First-principles data

orthorhombic CsO in Cmce, no. 64 by GGA-PBEsol => lowest optical-branch frequency at the BZ center (negative for an imaginary mode) 35.91 1/cm, orientationally averaged electronic relative permittivity ε_r,∞ 3.394, mean long-wavelength refractive index 1.842
trigonal Pt2ZrS2Te4 in P3m1, no. 156 by r2SCAN+rVV10 => lowest optical-branch frequency at the BZ center (negative for an imaginary mode) 24.42 1/cm
orthorhombic Al3Ag4 in Immm, no. 71, biaxial ε_∥ = +2%, (001) plane by HSE06 => density of states within about 0.2 eV of the Fermi energy 0.243 states/eV per atom, energy relative to the unstrained structure 4.887 meV atom⁻¹, mean biaxial stress (tension positive) 2.332 GPa
orthorhombic MgCaSeS in Amm2, no. 38 by HSE06 => computed band gap 3.56 eV
ScCuOS in R-3m by MACE-MPA-0 (machine-learned potential) => mean atomic volume 13.8 Å^3/atom
tetragonal InTi in P4/mmm, no. 123 by MS2 => computed band gap 0.00 eV
tetragonal RuV2 in P4/mmm, no. 123 by SevenNet-l3i5 (machine-learned potential) => K_0 236 GPa
hexagonal AgKF2 in P63/mmc, no. 194, (11-20) plane strained biaxially by +3%, remaining dimensions unchanged by r2SCAN+D3(BJ) => energy relative to the unstrained structure 10.34 meV atom⁻¹, mean biaxial stress (tension positive) 3.217 GPa